Simulation summary

non-crystalline InGaZnO4, Ga atom (bonded to 4 O; 2.97 Å from the defect) at interstitial H (charge -1; as H on metal; nearest metals Zn at 1.7 Å, Zn at 1.8 Å, Ga at 3.0 Å, Ga at 3.0 Å and Zn at 3.2 Å); DFT (r2SCAN) (remark: such values missed their lab check; a learned potential made the glass; usually not the lowest form at this charge); quadrupole coupling C_Q of ⁷¹Ga 13.9 MHz; field-gradient asymmetry η 0.87